crystal & symmetry & system & method & remark & result \\
\hline
SiH$_2$I$_2$(ads) → SiH$_2$I(ads) + I(ads) on Si-terminated tetragonal MoSi$_2$(112), N(CH$_3$)$_2$-precovered at 4.0 nm⁻² & - & surface cell area 1.24 nm² & optB88-vdW//rev-vdW-DF2 & the same calculation in rev-vdW-DF2 missed its lab check on clean surfaces' barriers; the barrier may be too high, as the path starts above the reactants' lowest state; the surface itself rearranges; the layer rearranges into a higher form than its reference, and a lower one may exist; DFT didn't follow the whole path & energy barrier for the surface reaction from the adsorbed initial state 1.42 eV; reverse barrier referenced to the products adsorbed separately 2.19 eV; E$_{TS}$ relative to the gas-phase reactant 0.85 eV; coverage-induced shift of the transition-state energy from its clean-surface value, both relative to the gas phase 1.33 eV \\
Mn at the (20-21)[1-210] symmetric tilt grain boundary in hcp Ru & - & substituting for Ru, 1.39 solute atoms per nm² & r2SCAN + Landauer transport & this method missed its lab check on pure metals' clean boundaries; what a magnetic solute adds depends strongly on the functional; may not be converged & impurity-induced excess boundary resistance (resistance × area) 0.077 fΩ m²; area-normalized resistance 0.544 fΩ m²; 1 − T̄ (T̄ = mean electron transmission probability) 45.0 %; specific Landauer conductance (per unit area) 0.8267 ×10¹⁵ S/m² \\
elementary step Co(CH$_2$CHCH$_2$)(CO)$_3$* → Co(CH$_2$CHCH)(CO)$_3$* + H* on the Si termination of CoSi$_2$(111) at 6.1 nm⁻² Co precoverage & - & surface cell area 1.49 nm² & r2SCAN+rVV10//rev-vdW-DF2 & the same calculation in rev-vdW-DF2 missed its lab check on clean surfaces' barriers; may include the slab's own magnetism; it binds differently on the clean surface; further bonds break past the saddle & coverage-induced shift of the transition-state energy from its clean-surface value, both relative to the gas phase -0.50 eV \\
(111) face of TiN with NH filling all positions of the missing next nitrogen layer & - & surface N atom (bonded to H and 3 Ti, and to In of the adsorbate; 0.1 Å above the adsorbate-free surface's top heavy atom) beside the adsorbed product of the step N-H* + InMe3 → N-InMe2* + CH4, adsorbate coverage of 1.08 per nm² & r2SCAN ΔSCF on r2SCAN+rVV10 geometries & its lab check passed, but had no case like this; an idealized termination; the product may have lower forms & N 1s binding energy (referenced to the Fermi level, calibrated to one measured line) 397.05 eV; nitrogen 1s core-electron binding energy shift (ΔCEBE) from the same level in the substrate -0.17 eV; ΔBE_initial(N 1s) vs. substrate peak -0.64 eV; final-state contribution to the N 1s core-level shift relative to the substrate peak 0.47 eV \\
Ar diffusion along the Σ5 (310)[001] symmetric tilt grain boundary in fcc Rh & - & - & r2SCAN meta-GGA & this method missed its lab check & substitutional Ar energy relative to the most stable Ar site there 0.00 eV; excess energy of the Ar_Rh–V_Rh defect complex over the most favorable Ar state there 0.03 eV; Ar interstitial(cy) energy relative to the Ar ground-state configuration there 0.91 eV \\
ZrCp(NMe2)3 adsorbed on Ge(100)-(2×1), with one OH and one H on each dimer, and every OH on the same side of the row & - & coverage 0.78 per nm², reacted: ZrC11H25N3O (with H2O from the surface, on Ge) & RPBE-D3//r2SCAN+rVV10 & not checked against measurements; other products may be lower & reactive adsorption energy relative to the gas-phase molecule (negative = exothermic) -1.96 eV \\
subsurface interstitial S under the Si-terminated MnP-type RhSi(011) surface & - & lattice parameters ordered b < a < c, 1.3 atoms nm⁻² S, minimum-energy site at most 2.15 Å deep & rev-vdW-DF2 & metastable, as a structure with a displaced host atom lies over 1 eV lower & frozen-host frequency of the lowest-lying of the three vibrational modes of the sulfur atom 346 1/cm; S vibrational frequency (second highest of three modes, frozen lattice) 396 1/cm; S local vibrational mode (LVM) frequency, highest of three, host frozen 410 1/cm \\
tantalum interstitial in amorphous Si$_2$N$_2$O & - & in the 0 charge state, mean over the most stable site of each cell & PBEsol on r2SCAN geometries & not checked against measurements; a learned potential made the glass; the guest binds to a flaw of the glass in some cells & E$_{sol}$ (ref. bulk Ta) 2.04 eV; E$_{sol}$ vs. isolated Ta atom -6.89 eV \\
pristine (010) facet of Pnma NiSi (smallest lattice constant b) & - & Hf atom (bonded to 4 I, and to 3 Si and 4 Ni of the surface) of intact adsorbed HfI4, adsorbate coverage of 0.89 per nm² & r2SCAN ΔSCF on r2SCAN+rVV10 geometries & its lab check passed, but had no case like this; the thin slab distorts; the surface is metastable, as it has a lower form; partly dissociated, with a bond stretched by over 18%; its calibration, in a metal, may not carry over; at best metastable, as a reacted form is lower; less sure for a transition metal in a compound & Hf 4f7/2 binding energy (referenced to the Fermi level, calibrated to one measured line) 15.42 eV \\
zinc-blende ZnSe & F$\bar{4}$3m & silver interstitial & HSE06 hybrid DFT & a lower state may be missing; this method missed its lab check & q$_{max}$ (stable charge states) 1 e; lower end of the stable charge-state range 0.00 e \\
non-crystalline Ga-Zn oxide of metal composition Ga:Zn = 1:1 & - & Zn atom (bonded to 4 O; 3.42 Å from the defect) at interstitial H (charge -1; as H on metal; nearest metals Ga at 1.5 Å, Zn at 2.8 Å, Zn at 2.9 Å, Ga at 3.1 Å and Ga at 3.2 Å) & LAK on r2SCAN geometries & such values missed their lab check; a learned potential made the glass; usually not the lowest form at this charge; the sign means little, as η is near 1 & ⁶⁷Zn NMR quadrupolar coupling parameter C_Q 14.1 MHz \\
β-gallium oxide & C2/m & zirconium-oxygen pair (Zr$_{Ga}$–O$_{i}$), charge 0, spin 1/2, on the Ga site with 6 O at a mean 2.00 Å, about C1 symmetry, nucleus: O with 3 Ga at 1.84 to 1.94 Å, 2.19 Å from the atom with the most spin & HSE06 hybrid DFT & this charge is never the stable one & l = 1 component of the spin population in the atom's PAW sphere 0.112 electrons \\